Computed values

HfTaAu (P4/nmm, tetragonal), (100) facet, film 10.3 angstroms in thickness
functional: HSE06
remark: doubtful: it includes the strain energy of another functional's geometry
surface energy: 2.27 J/m²

MgZr2Sn (I4/mmm, tetragonal), (100) facet, film 8.6 angstroms in thickness
functional: MS1
remark: doubtful: it includes the strain energy of another functional's geometry
surface energy: 1.38 J/m²

Cs2PbBr4 (C2/m, monoclinic), (100) facet, film 12.5 angstroms in thickness
functional: PBEsol
surface energy: 0.13 J/m²

KTlCl2 (Fm-3m), (110) surface, 5.3 Å film
functional: r2SCAN
surface energy: 0.18 J/m²

V4Ru4Ir5 (I4/m, tetragonal), (100) facet, film 4.8 angstroms in thickness
functional: CHGNet 0.3.0 (machine-learned potential)
surface energy: 2.04 J/m²

AgSnMnTe3 (P21/m, monoclinic), (100) facet, film 15.1 angstroms in thickness
functional: HISS
remark: doubtful: it includes the strain energy of another functional's geometry
surface energy: 0.15 J/m²

MgB4 (Pnma), (001) surface, 3.7 Å film
functional: PET-MAD-S 1.6 (machine-learned potential)
surface energy: 2.20 J/m²

Pt4Ag (C2/m, monoclinic), (001) facet, film 17.9 angstroms in thickness
functional: EAM (force field)
surface energy: 2.85 J/m²

Sc3AgIn2 (P4/mmm, tetragonal), (110) facet, film 4.7 angstroms in thickness
functional: PBEsol
surface energy: 1.20 J/m²

LiYbPb (P-6m2), (11-20) surface, 7.3 Å film
functional: PBEsol
surface energy: 0.88 J/m²

ZrAl2Si (I4/mmm, tetragonal), (100) facet, film 7.7 angstroms in thickness
functional: r²SCAN+rVV10
remark: doubtful: it includes the strain energy of another functional's geometry
surface energy: 1.87 J/m²

scheelite-type CsTcO4 (I41/a), (001) surface, 13.9 Å film
functional: PBEsol
surface energy: 0.11 J/m²